Computed values

With r2SCAN+rVV10, we obtain for PbCa2F6 (I4/mmm) a degree of elongation of the equilibrium particle shape of 1, a flatness of the equilibrium crystal habit of 1.16, a Wulff area ratio A_{hkl}/A_total for the dominant form of 89 %, a weighted surface energy of the Wulff shape of 0.48 J/m^2, a formation energy at a particle size of 5 nm of -3.641 eV atom⁻¹ and an equilibrium morphology sphericity of 0.88.